Simulation summary

- orthorhombic HfTiN₂ (010) surface [Pmmn], 4.4 Å film: DFT-r2SCAN density of electronic states g(E) within roughly 0.2 eV on either side of the Fermi level 0.432 states/eV per atom
- Pt2Si [I4/mmm], (100) surface, 5.9 Å film: DFT-PBEsol work function 5.12 eV [lab value: Pt2Si (I4/mmm): work function 5.6 eV (approximate mid-value of reported values)]
- GeSb2Te4, neutral Te-on-Ge antisite in a sheet, 28-atom cell: BLYP (remark: doubtful) EA 3.70 eV
- LiAg, (10-10) film, about 8 Å thick: DFT-PBE computed energy band gap 0.00 eV
- orthorhombic ZrTi₂N₃ [Immm]: DFT-PBE atomic volume 10.5 Å^3/atom
- CdZnNF [P3m1]: SevenNet-0 (machine-learned potential) (remark: without LO-TO splitting) ω_max(Γ) 448 1/cm
- tetragonal MoNi (110) surface [P4/mmm], 9.2 Å film: DFT-PBEsol mean nearest-neighbour distance 2.524 Å, distance between the top and bottom atomic planes of the slab 7.282 Å, shortest interatomic contact 2.485 Å
- MnCoNi2 [Pmmm], (110) surface, 6.2 Å film: MEAM (force field) surface energy per unit area 1.59 J m-2
- tetragonal In₃GaTe₄ (100) surface [I-42m], 4.1 Å film: DFT (LDA) (remark: doubtful: it includes the strain energy of another functional's geometry) surface energy per unit area 0.32 J m-2
- hexagonal CdSe (10-10) surface, 7.6 Å film: MS2 IP 5.84 eV [lab value: CdSe (wurtzite, P63mc): ionisation energy 6.5 eV]
- Ga4PAs2Sb [Cm], (010) surface, 10.3 Å film: DFT-PBE mean nearest-neighbour distance 2.448 Å, distance between the top and bottom atomic planes of the slab 9.167 Å, shortest interatomic contact 2.345 Å
- NaAlO2 [Pna21], (010) surface, 3.5 Å film: DFT-PBE IP 5.32 eV
- tetragonal Ba₂ZrPbO₆ [I4/m], N at the O position (N_O) (4-fold site), 8.33% N: DFT-r2SCAN total spin moment ms of the cell 0.999 μB, highest spin moment of any atom 0.592 μB
- rhombohedral InGa₃O₆ [R3], neutral In-on-Ga antisite defect (In_Ga) (site 2 of 3), 40-atom cell: DFT-PBEsol mean radial displacement of the defect's first coordination shell (positive outward) 0.113 Å, greatest distance moved by any host atom 0.155 Å
- trigonal SnSSe [P3m1], two-dimensional (2D) nanosheet, 5 layers: PBE+D3(BJ) mean nearest-neighbour distance 2.638 Å, distance between the outermost atomic planes 26.77 Å, mean interlayer d-spacing 5.924 Å
- SrZn2Cu3 [P6/mmm]: DFT-r2SCAN computed energy band gap 0.00 eV